one-shot HSE06 on r²SCAN+rVV10 orbitals and geometries predicts that a free-standing (011) film of 8 cation layers cut from polar orthorhombic (Pca21) HfO2 (polar axis c, with 5 H2O taken up on each face per 37 Å² cell) (remark: the same calculation in r2SCAN+rVV10 missed its lab check; includes the effect of the field from its faces' net charge; the bare film is only metastable) has a [E(slab + n H2O) − E(bare slab) − n E(H2O)]/n of -0.991 eV.
r²SCAN with HSE06 band edges gives W replacing Zn (W_{Zn}) in zinc-blende ZnS (in the growth that favours it most, with chemical potentials relative to the elements of 0 eV for W and -0.61 eV for Zn) (remark: not checked against measurements) an E_form (EF at midgap) of 3.43 eV.